Computed values

ωB97M-V/C-PCM//B3LYP-D4 gives the aqueous cleavage of the Si-O bond of Si-OH at a corner of the cage Si4O6, whose other corners bear H (a cluster model of SiO2) by F⁻ (associative pathway, 3 additional explicit waters, etchant concentration 1 mol/L) (remark: this method missed its lab check) a ΔG(INT) vs. separated reactants (adduct, 25 °C) of -4.1 kJ mol⁻¹, a relative Gibbs energy of TS2 (Si-O cleavage and H transfer, 25 °C, separated reactants = 0) of 107.9 kJ mol⁻¹ and a ΔG of the product complex vs. separated reactants (25 °C) of 107.0 kJ mol⁻¹. r2SCAN ΔSCF on r2SCAN+rVV10 geometries predicts that a Zn atom (in C2H5Zn; bonded to C, and to 3 O of the surface) of the adsorbed product of the step O-H* + ZnEt2 → O-ZnEt* + C2H6 on OH-terminated GaN(0001) with H2O replacing OH on one in four of the top Ga atoms (adsorbed at an areal density of 0.95/nm²) (remark: its lab check passed, but had no case like this; the slab has an unscreened polarization field; the surface is metastable, as it has a lower form; the slab's own field lowers the top's lines by roughly 0.2 eV against the substrate's; its calibration, in a metal, may not carry over; the product may have lower forms) has a Zn 2p3/2 core ionization energy (relative to the vacuum level of the surface with no adsorbate, calibrated using one experimental peak) of 1025.95 eV. LC-ωPBE-D3(BJ)/SMD//B3LYP-D4 predicts that the oxidation of the Ge-Ge bond in the GeH2(OH)-GeH3 cluster (a model for germanium) by H2O2 in the presence of HCl in aqueous medium (multi-step oxidation pathway, 3 extra explicit waters, 1 mol L⁻¹ pre-associated etchant) (remark: this method missed its lab check; no saddle was found, so a constrained structure stands in for it) has a free energy of the Ge–O bond-forming transition state TS1 relative to the isolated reactants at 25 °C of 21.1 kJ mol⁻¹. HSE06 hybrid DFT gives Ag incorporated on the Si sublattice in α-quartz SiO2 (P3221) (μ_tot(q = +1) = 2 μB, μ_tot(q = 0) = 1 μB) (remark: the same atoms are lower as another defect; such values missed their lab check) a ΔE_rel at q = +1, initial geometry q = 0 of 0.98 eV, an electron–phonon coupling strength (Huang–Rhys factor) in charge state +1, from the geometry of charge state 0 of 34, a ħω_eff, charge state q = +1, along the +1/0 configuration coordinate of 21 meV, a ΔE_rel at q = 0, initial geometry q = +1 of 1.04 eV, an electron–phonon coupling strength (Huang–Rhys factor) in charge state 0, from the geometry of charge state +1 of 34 and a ħω_eff, charge state q = 0, along the +1/0 configuration coordinate of 22 meV. r2SCAN ΔSCF on r2SCAN+rVV10 geometries gives an O atom (in C4FeO4; bonded to C, and to Hf of the surface; one of 2 alike) of the adsorbed product of the step Fe(CO)5 → Fe(CO)4* + CO on hydroxylated monoclinic HfO2(-111), with 2.3 terminal OH and 2.3 bridging OH per nm² (coverage 0.76 per nm²) (remark: not checked against measurements; the product may have lower forms) a ΔBE_i(O 1s) vs. gas-phase Fe(CO)5 (O bonded to C), mean over 5 such atoms of -0.14 eV. HSE06 hybrid DFT predicts that the F–Ga complex (F_O–Ga_Al) in sapphire (Al2O3) (global-minimum configuration found for each charge state) (remark: not checked against measurements) has an E_f(strained) − E_f(unstrained) for q = -1 at E_F = E_VBM, hydrostatic ΔV/V_0 = -1.5% of 343 meV, an E_f(strained) − E_f(unstrained) for q = -1 at E_F = E_VBM, hydrostatic ΔV/V_0 = +1.5% of -346 meV, an E_form(ε_biax = -2%) − E_form(ε_biax = 0), (001) plane, q = -1, E_F = E_V of 693 meV, an E_form(ε_biax = +2%) − E_form(ε_biax = 0), (001) plane, q = -1, E_F = E_V of -1020 meV, an E_form(ε = -1%) − E_form(ε = 0), uniaxial σ ∥ [100], q = -1, E_F = E_V, lowest-energy orientation of 122 meV and an E_form(ε = +1%) − E_form(ε = 0), uniaxial σ ∥ [100], q = -1, E_F = E_V, lowest-energy orientation of -194 meV. r2SCAN-D4//ωB97X-D3(BJ) predicts that the HfCl4···PH3 precursor complex on the gas-phase protolysis pathway to Hf(PH2)Cl3 + HCl (calculated as a singlet) (remark: not checked against measurements) has a H − H(separated reactants) at 298 K of -39.5 kJ mol⁻¹. TASK on r2SCAN geometries predicts that AlN:P (P63mc, [P] = 1.3×10²¹ cm⁻³, 2.78% of N sites) (periodic neutral impurities, r2SCAN lattice of the undoped host, spin-orbit coupling neglected) (remark: not checked against measurements; the valence band edge is ill-defined) has a calculated mean P p-like gap-state energy above the VB edge of 0.54 eV, a calculated P-p impurity band bottom relative to E_V of 0.21 eV, a calculated top of the P p level in the gap, above the valence band edge of 0.80 eV, a P p gap-state occupancy of 100 % and a phosphorus share of the phosphorus p level in the band gap of 37 %. r2SCAN ΔSCF on r2SCAN+rVV10 geometries gives an N atom (in a molecule with no bond to the surface; bonded to 3 C; accepting an H bond from O) of intact adsorbed NEt3 on (OH + H)/Si(100)-(2×1) (one pair per dimer, all OH on one side of the row) (adsorbed at an areal density of 0.85/nm²) (remark: the surface is metastable, as it has a lower form) a N 1s core ionization energy (relative to the vacuum level of the surface with no adsorbate, calibrated using one experimental peak) of 404.11 eV. r2SCAN meta-GGA predicts that B on O's site in rhombohedral LaAlO3 (R-3c) (remark: the spin is unsure) has a no. of unpaired e⁻ (charge +5) of 0.0, a no. of unpaired e⁻ (charge +3) of 0.0, a no. of unpaired e⁻ (charge +2) of 1, a no. of unpaired e⁻ (charge -1) of 2, a no. of unpaired e⁻ (charge -2) of 1 and a no. of unpaired e⁻ (charge -3) of 0.0. HSE06 hybrid DFT predicts that the Ga–Ga complex (Ga_Ge–Ga_Ge) in rutile GeO2 (P42/mnm) (charge 0, spin 1, about Cs symmetry, nucleus: O with 1 Ge at 1.93 Å and 2 Ga at 2.04 to 2.06 Å, with the most spin) has a smallest-magnitude principal value of the ¹⁷O hyperfine tensor of 37.5 MHz, a ¹⁷O A-tensor eigenvalue of intermediate magnitude of 38.6 MHz, a principal component of A(¹⁷O) with the largest absolute value of -157 MHz and a core contribution to the ¹⁷O Fermi contact term of 55.4 MHz. harmonic transition-state theory on optB88-vdW//rev-vdW-DF2 predicts that the reaction MoOCl4* + Si* -> MoOCl3* + SiCl* on silicon-terminated tetragonal MoSi2(112) precovered with 16.9 Si/nm² (supercell area of 1.24 nm²) (remark: the same calculation in rev-vdW-DF2 missed its lab check on clean surfaces' barriers; the surface itself rearranges; the layer rearranges into a lower form than its reference; the layer has a lower arrangement that the search missed; the barrier may be too high, as the path starts above the reactants' lowest state; the barrier may be too low, as DFT didn't follow the whole path; DFT didn't follow the whole path; may be too fast, as any rise to the separated fragments isn't counted) has a lg(k_f/s⁻¹) at 200 °C, site-normalised, unit coverages of 0.8, a lg(k_f/s⁻¹) at 300 °C, site-normalised, unit coverages of 3.1 and a lg(k_f/s⁻¹) at 400 °C, site-normalised, unit coverages of 4.7. r2SCAN on HSE06 geometries gives the S–vacancy complex (S_C–V_Si) in 4H-SiC (4H polytype, charge -1, spin 1/2, on the hexagonal site of C and the quasi-cubic site of Si, about C1 symmetry, nucleus: C with 3 Si at 1.79 Å, 3.41 Å from the atom with the most spin) (remark: in a test radical the isotropic part was over 25% off the all-electron value) an isotropic HFCC for ¹³C of 11.9 MHz and an anisotropic ¹³C HFC A_aniso (A∥ = A_iso + 2A_aniso) of 4.59 MHz. RPBE on rescaled r2SCAN geometries predicts that Br trapped at a vacancy of C in WC (P-6m2) (Br next to 6 W and 8 C) (remark: not checked against measurements; the small cell strains the interstitial, raising its energy) has a binding energy of interstitial bromine to the vacancy excluding ZPE (positive for attraction) of 7.06 eV and a vacancy trap binding energy for the bromine interstitial (attraction positive, r2SCAN ZPVE included) of 7.05 eV. rev-vdW-DF2 predicts that N(CH3)2 ligand loss, Al(N(CH3)2)2(C5H4Et)(ads) → Al(N(CH3)2)(C5H4Et)(ads) + N(CH3)2(ads), on the Al-terminated Ni2Al3(10-11) surface (remark: this method missed its lab check; the barrier may be far too high, as the path may not begin at the reactant's lowest pose) has an E_a,app (from the gas-phase reactant) of -2.57 eV. RPBE//rev-vdW-DF2 gives CH3CH(CH3)NH on a NiSi(010) surface terminated by both Ni and Si atoms (indexed with b < a < c) (remark: the same calculation in rev-vdW-DF2 missed its lab check) a formation energy w.r.t. CH4(g) + NH3(g) + H2(g) of 2.10 eV. HISS gives the F–H complex (F_i–H_i) in cubic In2O3 (μ_tot(q = +1) = 1 μB, μ_tot(q = 0) = 0 μB) (remark: the host also self-traps holes; from an extrapolated curve; such barriers missed their lab check, and real ones can be far lower) a classical h⁺ capture barrier (CCD curve crossing, q_initial = 0) of 0.03 eV and a Marcus barrier for hole capture in charge state 0 of 0.05 eV. r2SCAN meta-GGA predicts that an O atom (neighbours Ga at 1.79 Å (which has 4 O), Zn at 1.91 Å (4 O), Zn at 1.94 Å (4 O)) in amorphous In-Ga-Zn-O (In:Ga:Zn = 1:3:6) (quenched structure 6, no defects) (remark: not checked against measurements; a learned potential made the glass) has an initial-state O 1s core-level binding energy shift relative to the O average in the defect-free film of -0.01 eV. r2SCAN-D4/SMD//B3LYP-D4 with 12 explicit outer waters gives the loss of H⁺ from [Cd(C2H4NO2)(H2O)4]⁺ to give [Cd(C2H4NO2)(OH)(H2O)3] in water (ligand, in any protonation state: glycinate) (remark: the same calculation in ωB97M-V/SMD missed its lab check; the method's mean absolute error on like measurements is 2.6 log units) a −log₁₀ K_a (T = 25 °C) of 9.2. r2SCAN+rVV10 gives rutile TiO2 with 1 Mg for Ti and 1 W for Ti in 16 formula units (lowest arrangement found, stress-free, space group Fmm2, the ideal rutile cell's axes a ≤ b) (remark: not checked against measurements; functionals disagree on how polar it is; the cell is polar, so this may be a frozen ferroelectric's response; undoped rutile TiO2 comes out much too soft; includes local shifts around the defects) an ionic polarization P_ion (nominal charges) of 1.0 μC cm⁻². CCSD(T)//ωB97X-D3(BJ) gives ZrF4(CO)(g) dissociating to ZrF4(g) and CO(g) (remark: not checked against measurements) a bond cleavage energy at 0 K of 0.28 eV. DFT (PBEsol) gives the band of the antisymmetric C-H stretch of CH3 bonded to C (mixed with the symmetric C-H stretch of CH2 bonded to C and Rh; the 2nd highest in wavenumber of 3 such; one mode per cell) at the reacting site after the step ZnEt2 → ZnEt* + Et* on bare Rh(111) (1.0 nm² cell) (remark: the product may have lower forms) an average length of the bonds undergoing the stretching vibration of 1.112 Å. r2SCAN meta-GGA gives an O vacancy holding one H (charge 0; as H on metal; the missing O was bonded to 3 Ga; nearest metals Ga at 1.6 Å, Ga at 2.0 Å, Ga at 2.1 Å, Zn at 3.2 Å and Zn at 3.3 Å) in amorphous Ga-Zn mixed oxide with a molar Ga-to-Zn ratio of 1:1 (remark: not checked against measurements; a learned potential made the glass; it may ionize in a larger cell; this form is never the stable one in HSE06) a standard deviation σ of the entire In, Ga and H hyperfine pattern in ESR of 78.5 mT, a standard deviation of the full EPR spectrum due to In, Ga and H hyperfine splittings excluding the largest-contributing nucleus of 41.7 mT and a spin participation number divided by the number of atoms in the cell (N ≈ 160) of 0.052. r2SCAN+rVV10 gives the etch step CF3I(g) → CF3 (on 1 Ge) + I (on 1 Ge) (CF3I breaking its C-I bond) on bare Ge(111), with adatoms and rest atoms (2×2) (cell area 1.66 nm²) (remark: its k-points omit Γ, so the gap may be too wide) a pre-reaction highest occupied energy level of the slab with respect to vacuum of -4.79 eV and a LUMO level of the slab before the etch step (E_vac = 0) of -4.20 eV.